DFT results

Within MACE-MPA-0 (machine-learned potential), orthorhombic ordered Ga₀.₇₅Al₀.₂₅P₀.₅Sb₀.₅ in Pmm2 is found to have a volume of 24.9 Å³ per atom.

Within HISS+SOC, tetragonal Cu₂ZnCl₄ in I4̄2m (remark: without LO-TO splitting) is found to have a top optical phonon of 290 cm⁻¹.

Within PBEsol, wurtzite CdS in P6₃mc (+2% strain along [0001], no Poisson relaxation) (remark: doubtful) is found to have a mean electronic relative permittivity of 6.313 and a long-wavelength refractive index (mean over directions) of 2.513. Measurements on unstrained CdS (P63mc) find an electronic permittivity of 5.3 and a refractive index of 2.5 (average index).

Within LC-ωPBE, SnPb3S8 in R-3 is found to have a calculated band gap of 5.03 eV.

Within r2SCAN, orthorhombic LaAuSe₂ in Pnnm is found to have a mean electron mass of 0.40 electron masses.

Within HSEsol, Ta2TiNi in P4mm is found to have a density of states within about 0.2 eV of the Fermi level of 0.506 states/eV per atom and a mean Fermi velocity of 3.500 10⁵ m/s.

AgAuTe2 in C2/m was studied in HSE06 (remark: doubtful: it includes the strain energy of another functional's geometry), where its energy of formation equals -0.12 eV per atom.

Within PBEsol, Cu2ZnSnSeTe3 in Cm (+3% biaxial strain in the (001) plane, other dimensions held) is found to have a lowest optical phonon at the zone centre (negative if imaginary) of 55.10 cm⁻¹.

Within MACE-MPA-0 (machine-learned potential), tetragonal Y₄Ga₂O in I4/mmm is found to have a volume of 23.2 Å³ per atom.

Hf6NiGe2 in P-62m was studied in MS-PBEl, where its volume equals 18.7 Å³ per atom.

Within r2SCAN, tetragonal ScTiZn in P4/nmm is found to have a density of states within about 0.2 eV of the Fermi level of 0.714 states/eV per atom, a Drude plasma energy (mean over directions) of 2.965 eV, a Drude plasma energy (in the basal plane) of 3.406 eV, a Drude plasma energy (along c) of 1.778 eV, a resistivity times mean free path, ρλ (mean over directions) of 17.54 10⁻¹⁶ Ω m² and a resistivity times mean free path, ρλ (in the basal plane) of 13.21 10⁻¹⁶ Ω m².

orthorhombic Rh₅Zn in Cmmm was studied in r2SCAN (remark: without LO-TO splitting), where its top optical phonon equals 230 cm⁻¹.